Formula & Space group & Case & Theory & Result \\
\hline
Ir13Fe3 & Amm2 & - & r²SCAN & largest atomic moment 3.21 μB; magnetisation 0.00 T; size of the spin polarisation at Fermi level 0.00 %; lead of parallel spins over the best other order -85 meV per magnetic atom \\
Sc2IrO6 & P42/mnm & j: 1.1, double counting: following, bands: r2scan, kelvin: 600 & r2SCAN+DMFT at 600 K with J = 1.1 eV and no U on the anions, paramagnetic & paramagnet's largest lasting local moment along one axis by DMFT 1.77 μB; largest instantaneous local moment along one axis by DMFT 2.238 μB \\